Simulation summary

Pb6SnPTe6 [P1] (closely spaced dopants) was studied in r²SCAN, where its lattice parameter along the a axis equals 10.20 Å, its lattice parameter b equals 10.34 Å, its lattice constant c equals 10.47 Å and its closest separation of the P atom pair equals 4.333 Å.